## Ca$_2$InSn (P4/mmm, #123)
OFR2 results
volume: 27 Å³/atom